Q: What does DFT-r2SCAN give for AuRh2Te4 [C2/m]?
A: The minimum Rh–Te interatomic distance is 2.66 angstrom and the minimum Au–Rh interatomic distance is 2.88 angstrom.

Task: estimate the r2SCAN+U result for triclinic Mn<sub>5</sub>Cr(PO<sub>4</sub>)<sub>6</sub> [P1, no. 1].
Answer: minimum P–O interatomic distance 1.50 angstrom, minimum Mn–O interatomic distance 1.82 angstrom and minimum Cr–O interatomic distance 1.93 angstrom

Task: estimate the DFT-r2SCAN result for orthorhombic Ti-Ir compound TiIr [Cmmm, no. 65].
Answer: minimum Ti–Ir interatomic distance 2.66 angstrom

Q: What does DFT-r2SCAN give for Fe2IrPd2Pt2 [C2/m]?
A: The minimum Fe–Pd interatomic distance is 2.65 angstrom, the minimum Fe–Ir interatomic distance is 2.68 angstrom and the minimum Fe–Pt interatomic distance is 2.68 angstrom.

Q: What does DFT-r2SCAN give for monoclinic MgSc<sub>5</sub>S<sub>6</sub> (magnesium scandium sulfide) [C2/m, no. 12]?
A: The minimum Mg–S interatomic distance is 2.55 angstrom and the minimum Sc–S interatomic distance is 2.59 angstrom.

Q: What does DFT-r2SCAN give for YPtZn2Al [Imm2]?
A: The minimum Pt–Al interatomic distance is 2.50 angstrom, the minimum Pt–Zn interatomic distance is 2.51 angstrom, the NN Zn–Zn separation is 2.52 angstrom and the minimum Y–Pt interatomic distance is 3.08 angstrom.

Q: What does r2SCAN+rVV10 give for Ga4HCl6 [Pmn21]?
A: The minimum Ga–H interatomic distance is 1.54 angstrom and the minimum Ga–Cl interatomic distance is 2.21 angstrom.

Task: estimate the r2SCAN+U+rVV10 result for monoclinic RbCrSbCl<sub>6</sub> [C2, no. 5].
Answer: minimum Cr–Cl interatomic distance 2.39 angstrom, minimum Sb–Cl interatomic distance 2.53 angstrom and minimum Rb–Cl interatomic distance 3.21 angstrom

Q: What does r2SCAN+rVV10 give for monoclinic Cs<sub>2</sub>MgCd<sub>2</sub>Se<sub>4</sub> (cesium magnesium cadmium selenide) [C2/m, no. 12]?
A: The minimum Cd–Se interatomic distance is 2.59 angstrom, the minimum Mg–Se interatomic distance is 2.76 angstrom and the minimum Cs–Se interatomic distance is 3.59 angstrom.

Q: What does DFT-r2SCAN give for tetragonal Ta-Ni-Ru compound TaNi<sub>2</sub>Ru [I4/mmm, no. 139]?
A: The NN Ni–Ni separation is 2.59 angstrom and the minimum Ta–Ru interatomic distance is 2.59 angstrom.

Q: What does DFT-r2SCAN give for orthorhombic Sc-Au-Ga compound ScAuGa [Pnma, no. 62]?
A: The minimum Au–Ga interatomic distance is 2.53 angstrom and the minimum Sc–Au interatomic distance is 2.95 angstrom.

Task: estimate the r2SCAN+U result for orthorhombic SrZnNi<sub>2</sub>F<sub>8</sub> (strontium zinc nickel fluoride) [Cmmm, no. 65].
Answer: minimum Ni–F interatomic distance 1.98 angstrom, minimum Zn–F interatomic distance 2.00 angstrom and minimum Sr–F interatomic distance 2.34 angstrom

Task: estimate the DFT-r2SCAN result for Ba4Mg3Au2 [C2/m].
Answer: minimum Mg–Au interatomic distance 2.79 angstrom and minimum Ba–Au interatomic distance 3.40 angstrom

Q: What does r2SCAN+U give for monoclinic Ca<sub>2</sub>Cr<sub>2</sub>O<sub>7</sub> (calcium chromium oxide) [C2/m, no. 12]?
A: The minimum Cr–O interatomic distance is 1.68 angstrom and the minimum Ca–O interatomic distance is 2.33 angstrom.

Task: estimate the r2SCAN+U result for tetragonal Na<sub>2</sub>CaCoO<sub>4</sub> (sodium calcium cobalt oxide) [I-4, no. 82].
Answer: minimum Co–O interatomic distance 1.78 angstrom, minimum Na–O interatomic distance 2.26 angstrom and minimum Ca–O interatomic distance 2.31 angstrom

Task: estimate the DFT-r2SCAN result for orthorhombic Ca<sub>2</sub>(PO<sub>4</sub>)Br [Pbcm, no. 57].
Answer: minimum P–O interatomic distance 1.54 angstrom, minimum Ca–O interatomic distance 2.40 angstrom and minimum Ca–Br interatomic distance 2.91 angstrom